Calculated properties

PBEsol gives the band of the skeletal bend at C bonded to three C and N (mixed with the motion of the slab's own bonds; the lower in wavenumber of 2 such; 3 modes per cell) at the reacting site after the step Si-H* + Mo(NtBu)2(NMe2)2 → Si-Mo(NtBu)2(NMe2)* + HNMe2 on H-passivated Si(100)-2×1 surface made up of H–Si–Si–H dimers (simulation cell of 1.2 nm²) (remark: the product may have lower forms) a harmonic freq. (intensity-weighted avg.) of 351 cm-1.